First-principles data

Within r2SCAN with HSE06 band edges, O on the P site (O$_\text{P}$) in MgSnP$_{2}$ (space group I$\bar{4}$2d, no. 122) (at the defect's most favorable μ limit) is found to have a formation energy (E$_{F}$ = E$_{g}$/2) of 2.70 eV.
Within r2SCAN+rVV10 with HSE06 band edges, interstitial H in Mg2SnSiAs4 (space group I-4) (in the growth that favours it most) (remark: further charges may be stable) is found to have a formation energy (E$_{F}$ = E$_{g}$/2) of 1.65 eV.
Within r2SCAN with HSE06 band edges, the O self-interstitial (O$_\text{i}$) in trirutile zinc antimonate (at the defect's most favorable μ limit) is found to have a formation energy (E$_{F}$ = E$_{g}$/2) of 3.75 eV.
Within r2SCAN with HSE06 band edges, P on S's site in NaBS2 (space group R-3c) (site 18e at 0.88 0 0.25, in the growth that favours it most) is found to have a formation energy (E$_{F}$ = E$_{g}$/2) of 1.50 eV.
Li on the Mg site (Li$_\text{Mg}$) in kesterite-type copper magnesium tin selenide (at the defect's most favorable μ limit) was studied in r2SCAN with HSE06 band edges, where its formation energy (E$_{F}$ = E$_{g}$/2) equals 0.29 eV.
Within r2SCAN+rVV10 with HSE06 band edges, Ru on W's site in 2H-WS2 (space group P63/mmc) (in the growth that favours it most) is found to have a formation energy (E$_{F}$ = E$_{g}$/2) of 2.37 eV.
Within r2SCAN with HSE06 band edges, As on Ge's site in hexagonal-diamond Ge (space group P63/mmc) (in the growth that favours it most) (remark: further charges may be stable) is found to have a formation energy (E$_{F}$ = E$_{g}$/2) of 0.60 eV.
A Mg-on-Si antisite (Mg$_\text{Si}$) in wurtz-stannite Cu$_{2}$MgSiS$_{4}$ (at the defect's most favorable μ limit) was studied in r2SCAN with HSE06 band edges, where its formation energy (E$_{F}$ = E$_{g}$/2) equals 1.18 eV.
Within r2SCAN+rVV10 with HSE06 band edges, the H interstitial (H$_\text{i}$) in Ag$_{2}$ZnSiTe$_{4}$ (space group I$\bar{4}$, no. 82) (at the defect's most favorable μ limit) is found to have a formation energy (E$_{F}$ = E$_{g}$/2) of 1.45 eV.
Within r2SCAN+rVV10 with HSE06 band edges, S on Ga's site in Bi3GaS6 (space group Cmc21) (in the growth that favours it most) is found to have a formation energy (E$_{F}$ = E$_{g}$/2) of 1.18 eV.
Within r2SCAN+rVV10 with HSE06 band edges, F on the S site (F$_\text{S}$) in LiTlS (space group P4/nmm, no. 129) (at the defect's most favorable μ limit) is found to have a formation energy (E$_{F}$ = E$_{g}$/2) of 0.20 eV.
Within r2SCAN+rVV10 with HSE06 band edges, interstitial Se in MgCd4Se5 (space group I-4) (in the growth that favours it most) is found to have a formation energy (E$_{F}$ = E$_{g}$/2) of 1.52 eV.